compound; symmetry; case; method; remark; result
gallium nitride; P6_3mc, hexagonal; basal-plane full screw dislocation, Burgers vector 1/3⟨11-20⟩, line along ⟨11-20⟩, core structure: glide set, reconstructed with a double period, dipole array with cores 16 Å apart; dielectric-dependent r2SCAN hybrid on r2SCAN geometries; the same calculation in r2SCAN missed its lab check; dislocation core energy difference from the r2SCAN lowest-energy core reconstruction 0.240 eV/Å
aluminum arsenide; F-43m, cubic; 90-degree Shockley partial, Burgers vector 1/6⟨112⟩, line along ⟨110⟩, glide plane (111), core structure: glide set, with the single-period reconstruction, dipole array with cores 20 Å apart; HSE06 on r2SCAN geometries; "the same calculation in r2SCAN missed its lab check; the cell has little or no gap, so it may not be converged"; ΔE_core per unit dislocation length, referenced to the structure most stable in r2SCAN, averaged over the Al-core and As-core dislocations 0.055 eV/Å
indium nitride; P6_3mc, hexagonal; basal-plane full screw dislocation, Burgers vector 1/3⟨11-20⟩, line along ⟨11-20⟩, core structure: glide set, reconstructed with a double period, dipole array with cores 17 Å apart; LAK on r2SCAN geometries; "the same calculation in r2SCAN missed its lab check; a filled level lies in the conduction band, which a lone core would probably empty"; dislocation core energy difference from the r2SCAN lowest-energy core reconstruction 0.154 eV/Å
GaSb; F-43m; perfect screw dislocation, Burgers vector 1/2⟨110⟩, line along ⟨110⟩, core structure: glide set, reconstructed with a double period, dipole array with cores 21 Å apart; DFT-r2SCAN; "this method missed its lab check; the lowest core is split in two, so its energy depends on the cell"; dislocation core energy difference from the r2SCAN lowest-energy core reconstruction 0.042 eV/Å
ZnO; P63mc; threading mixed (a+c) dislocation, Burgers vector 1/3⟨11-23⟩, line along [0001], glide plane (1-100), core structure: 5/7 ring, dipole array with cores 18 Å apart; dielectric-dependent r2SCAN hybrid on r2SCAN geometries; "the same calculation in r2SCAN missed its lab check; the lowest core is split in two, so its energy depends on the cell; the structures' cores lie at unlike spacings"; dislocation core energy difference from the r2SCAN lowest-energy core reconstruction 0.134 eV/Å